First-principles data

Calculations on Ca2O (R-3m) (on the lattice of Ca2N) with LDA yield a density of states N(E) averaged over approximately E_F ± 0.2 eV of 0.702 states/eV per atom, a Fermi velocity averaged over the Fermi surface of 2.692 10⁵ m/s, an unscreened plasma energy averaged over polarisation directions of 2.709 eV, a free-carrier plasma energy in the ab plane of 2.962 eV, a ħω_p,c of 2.115 eV and a direction-averaged ρλ of 25.09 10⁻¹⁶ Ω m². Calculations on CuInF₄ (#65) with GGA-PBEsol (remark: doubtful) yield a density of states N(E) averaged over approximately E_F ± 0.2 eV of 0.253 states/eV per atom and a spin polarisation in the vicinity of the Fermi level of -70.48 %. With GGA-PBE, we obtain for Li₃Al₂Bi₂ (#12) ((010) plane strained biaxially by +2%) a density of states N(E) averaged over approximately E_F ± 0.2 eV of 0.237 states/eV per atom. With LDA, we obtain for NbMoN₂ (#187) a density of states N(E) averaged over approximately E_F ± 0.2 eV of 0.384 states/eV per atom. With optB88-vdW, we obtain for Cs3Sr (Pm-3m) a density of states N(E) averaged over approximately E_F ± 0.2 eV of 1.250 states/eV per atom, a Fermi velocity averaged over the Fermi surface of 3.032 10⁵ m/s, a G_VRH of 1.45 GPa, a Hill-averaged Young's modulus of 3.86 GPa, a stiffness matrix element C11 of 4.49 GPa and a stiffness matrix element C12 of 3.37 GPa. With LDA, we obtain for LuIn2Bi2As (P-6m2) (at 1.5 GPa) a density of states N(E) averaged over approximately E_F ± 0.2 eV of 0.068 states/eV per atom. Calculations on Cu2CdSnO4 (P-3m1) (+3.6% biaxial strain in the (0001) plane) with GGA-PBEsol (remark: doubtful) yield a density of states N(E) averaged over approximately E_F ± 0.2 eV of 0.449 states/eV per atom and an E_strain of 12.73 meV/atom. Calculations on Pt₂IrNiSi₄ (#6) (-1.5% [001] uniaxial strain) with LDA yield a density of states N(E) averaged over approximately E_F ± 0.2 eV of 0.260 states/eV per atom.